| formula | system | method | remark | result |
|---|---|---|---|---|
| hydroxylated ZnO(10-10) surface of wurtzite with 3.0 terminal OH, 3.0 bridging OH and 3.0 H2O molecules per nm² | C atom (in CHO2; bonded to H and 2 O) of reacted HCOOH (split into CHO2 (on Zn) and H (on O)), at a coverage of 0.75/nm² | r2SCAN on r2SCAN+rVV10 geometries | other products may be lower | ground-state Bader charge of C 1.68 e |
| bixbyite indium oxide | C_{O}-Zn_{In} complex, charge +3, on the In site with 6 O at 2.13 to 2.23 Å, atom: C with 2 O at 1.29 Å and 1 Zn at 1.91 Å, part of the defect | r²SCAN | - | ground-state Bader charge of C 1.28 e |
| bare (010) β-Ga2O3 | C atom (bonded to O and 2 C) of intact adsorbed acetylacetone (enol), at a coverage of 0.73/nm² | r2SCAN on r2SCAN+rVV10 geometries | the surface is metastable, as it has a lower form; at best metastable, as a reacted form is lower; a bond of the surface opens | ground-state Bader charge of C 0.78 e |
| bare Co(0001) | C atom (bonded to 2 H and 2 C; one of 2 alike) of intact adsorbed BuSH, coverage 1.19 per nm² | r2SCAN on r2SCAN+rVV10 geometries | at best metastable, as a reacted form is lower; the hole is probably overscreened in this small cell | final-state partial charge on C from Bader analysis, including the charge of the core hole -1.08 e; gain in QTAIM electron population of the adsorbate due to the core hole (exaggerates the charge transfer) 0.42 |
| Ru(0001)-p(2×2)-O (θ = 1/4, hcp sites) | C atom (bonded to 3 H and C; C-C 1.53 Å; one of 3 alike) of intact adsorbed Hf(NEtMe)4, at a coverage of 0.57/nm² | r2SCAN on r2SCAN+rVV10 geometries | the hole is probably overscreened in this small cell; a charge-transfer final state, so the main line may lie higher | final-state partial charge on C from Bader analysis, including the charge of the core hole -1.12 e; gain in QTAIM electron population of the adsorbate due to the core hole (exaggerates the charge transfer) 0.52 |
| monoclinic ZrO2(001) hydroxylated to 7.5 bridged OH groups/nm² | C atom (in C2H3O2; bonded to 2 O and C) of reacted acetic acid (split into C2H3O2 (on Zr) and H (on O)), at a coverage of 0.93/nm² | r2SCAN on r2SCAN+rVV10 geometries | other products may be lower; less sure, as electrons probably drifted into a level that the hole pulls down | final-state partial charge on C from Bader analysis, including the charge of the core hole 0.48 e; gain in QTAIM electron population of the adsorbate due to the core hole (exaggerates the charge transfer) 0.20 |
| hydroxylated α-Al2O3(0001) surface with 15.3 bridging OH groups per nm² | C atom (bonded to 2 H and 2 C; one of 2 alike) of intact adsorbed Mg(EtCp)2, at a coverage of 0.73/nm² | r2SCAN on r2SCAN+rVV10 geometries | partly dissociated, with a bond stretched by over 18% | ground-state Bader charge of C 0.08 e; final-state partial charge on C from Bader analysis, including the charge of the core hole -1.08 e; gain in QTAIM electron population of the adsorbate due to the core hole (exaggerates the charge transfer) 0.07; initial-state ΔBE(C 1s) range across like atoms (max − min) 0.12 eV |
| hydroxylated anatase TiO2(001) slab with 4.7 terminally bound OH per nm² of surface | C atom (bonded to 3 H and C) of intact adsorbed butanal, at a coverage of 0.78/nm² | r2SCAN on r2SCAN+rVV10 geometries | the real surface's full reconstruction is left out; at best metastable, as a reacted form is lower; a bond of the surface opens | ground-state Bader charge of C 0.03 e; final-state partial charge on C from Bader analysis, including the charge of the core hole -1.11 e; gain in QTAIM electron population of the adsorbate due to the core hole (exaggerates the charge transfer) 0.11 |
| (101) surface of α-cristobalite SiO2 bearing 2.4 trimethylsiloxy and 2.4 OH groups per square nanometer | C atom (in a molecule with no bond to the surface; bonded to H and 2 C; one of 5 alike) of intact adsorbed SiPh(OMe)3, at a coverage of 0.61/nm² | r2SCAN on r2SCAN+rVV10 geometries | one of several forms of this termination | ground-state Bader charge of C 0.05 e; final-state partial charge on C from Bader analysis, including the charge of the core hole -1.22 e; gain in QTAIM electron population of the adsorbate due to the core hole (exaggerates the charge transfer) 0.04; initial-state ΔBE(C 1s) range across like atoms (max − min) 0.14 eV |
| bare Ge(100), with buckled dimers (p(2×2)) | C atom (bonded to 2 H, C and Al; one of 3 alike) of intact adsorbed AlEt3, coverage 0.78 per nm² | r2SCAN on r2SCAN+rVV10 geometries | at best metastable, as a reacted form is lower | ground-state Bader charge of C -0.55 e; final-state partial charge on C from Bader analysis, including the charge of the core hole -1.31 e; gain in QTAIM electron population of the adsorbate due to the core hole (exaggerates the charge transfer) 0.19; initial-state ΔBE(C 1s) range across like atoms (max − min) 0.53 eV |
| bare Cu(111) slab | C atom (bonded to O and Ru, and to Cu of the surface; one of 2 alike) of intact adsorbed RuCpEt(CO)2, at a coverage of 1.14/nm² | r2SCAN on r2SCAN+rVV10 geometries | - | ground-state Bader charge of C 0.81 e; final-state partial charge on C from Bader analysis, including the charge of the core hole 0.10 e; gain in QTAIM electron population of the adsorbate due to the core hole (exaggerates the charge transfer) 1.06 |
| fluorinated monoclinic HfO2(001) surface with 7.6 bridging F atoms per nm² | C atom (bonded to 3 F and C; C-F 1.31 to 1.42 Å, C-C 1.55 Å) of intact adsorbed hexafluoroacetylacetone (enol), at a coverage of 0.95/nm² | r2SCAN on r2SCAN+rVV10 geometries | one of several forms of this termination; the surface is metastable, as it has a lower form; at best metastable, as a reacted form is lower | ground-state Bader charge of C 1.83 e; final-state partial charge on C from Bader analysis, including the charge of the core hole 0.91 e; gain in QTAIM electron population of the adsorbate due to the core hole (exaggerates the charge transfer) 0.19 |